Calculated properties

[HSE06 hybrid DFT] Sc₂Ga₄O₉ (C2/m): least vertical distance from the electrons' band to the next, near its edge, in HSE06, up to 5 eV = 0.74 eV
[r²SCAN+rVV10] (110) In₂GaAlTe₄ surface (I4̄2m): surface energy = 0.28 J/m²
[r2SCAN meta-GGA] YMnFeO₄ (P4₁22): largest atomic moment = 3.95 μB, magnetisation = 0.00 T, lead of parallel spins over the best other order = -297 meV per magnetic atom
[HSE06 hybrid DFT] CuHgSiPS₂ (C2/m): net moment = 0.00 μB per atom
[r2SCAN meta-GGA] V₅B₆ (Cmmm): volume = 8.6 Å³ per atom
[r2SCAN meta-GGA] Cr₂B₃ (Cmcm): density = 5.69 g/cm³, energy above competing phases = 12 meV/atom, cohesive energy = 5.48 eV/atom, states at Fermi level = 0.44 per eV per atom [expt.: density 5.6 g/cm³ (theoretical density)]
[r²SCANh] Na₂BaCuAlSi₃ (Pmn2₁): net moment = 0.00 μB per atom
[r2SCAN meta-GGA] (211) Th₂Ni₂Bi surface (P4/mbm), without spin polarization: surface energy = 1.06 J/m²
[r²SCAN+rVV10] HfV₂MoO₁₀ (Pmn2₁): density = 3.82 g/cm³, energy above competing phases = 28 meV/atom, cohesive energy = 6.30 eV/atom
[r2SCAN meta-GGA] NaLiAl₂TiSi₃O₁₂ (P2₁): volume = 11.1 Å³ per atom
[HSE06 hybrid DFT] Cs2H(NH2) (Pnna): calculated least direct gap = 3.58 eV, calculated band gap with spin-orbit coupling = 3.51 eV, density = 3.26 g/cm³, energy above competing phases = 17 meV/atom
[DFT (PBEsol)] Zr₂CdN (P6₃/mmc): density = 7.51 g/cm³, energy above competing phases = -4 meV/atom, states at Fermi level = 0.41 per eV per atom
[r2SCAN meta-GGA] Ba₅Zn₂(BO₃)₄F₂ (C2/c): shear modulus = 27 GPa, Young's modulus = 71 GPa
[r2SCAN meta-GGA] LiIrPd₃Zn₃ (R3̄m): volume = 13.5 Å³ per atom
[r2SCAN meta-GGA] Y₂Hf₄Ga₃N₃ (Cmcm): density = 9.64 g/cm³, energy above competing phases = 49 meV/atom, cohesive energy = 5.99 eV/atom, states at Fermi level = 0.37 per eV per atom
[r2SCAN meta-GGA] NbTcO₄ (Pbcn): volume = 10.9 Å³ per atom
[DFT-LDA] Sc3HfC3 (I4132): energy of formation = -0.65 eV per atom
[r2SCAN meta-GGA] MgMo₃ (P4/nmm): net moment = 0.00 μB per atom
[r2SCAN meta-GGA] PaMnGe (Pnma) (remark: the magnetic order is undecided): net moment = 0.67 μB per atom
[r2SCAN meta-GGA] ScW₂N₄ (Pnnm): bulk modulus = 242 GPa
[r2SCAN meta-GGA] Hf₂AlB₆ (P6/mmm): calculated band gap = 0.00 eV
[HSE06 hybrid DFT] Ba2AlTaO6 (P63/mmc): calculated band gap = 3.69 eV
[r2SCAN meta-GGA] Mo₂GeB₂ (P4/mbm): energy of formation = -0.08 eV per atom
[r2SCAN meta-GGA] LuTi₂N₂ (Immm): energy of formation = -1.64 eV per atom